First-principles data

Q: What does r2SCAN ΔSCF on r2SCAN+rVV10 geometries give for a surface Zn atom (bonded to 4 O; 1.8 Å below the adsorbate-free surface's top heavy atom) beside intact adsorbed RuCp2 on bare a-InGaZnO₄ surface (coverage 0.86 per nm²) (remark: its lab check passed, but had no case like this; one small patch, and a learned potential made the glass; a bond of the surface opens)?
A: The Zn 2p3/2 binding energy shift relative to the substrate peak is 0.30 eV, the initial-state term of ΔE_B(Zn 2p3/2) relative to the substrate line is 0.23 eV and the final-state contribution to the Zn 2p3/2 core-level shift relative to the substrate peak is 0.07 eV.

Task: estimate the r2SCAN ΔSCF on r2SCAN+rVV10 geometries result for a surface Zn atom (bonded to 3 O, and to O of the adsorbate; 1.3 Å below the adsorbate-free surface's top heavy atom; Zn-O 1.96 to 1.98 Å, Zn-adsorbate O 2.06 Å) beside intact adsorbed acetic acid on hydroxylated (0001) slab of wurtzite ZnO (bridging OH: 5.6 nm⁻²) (coverage 0.92 per nm²) (remark: the slab has an unscreened polarization field; the slab's own field lowers the top's lines by roughly 0.2 eV against the substrate's; at best metastable, as a reacted form is lower; a bond of the surface opens).
Answer: Zn 2p3/2 binding energy shift relative to the substrate peak 0.40 eV and initial-state term of ΔE_B(Zn 2p3/2) relative to the substrate line 0.17 eV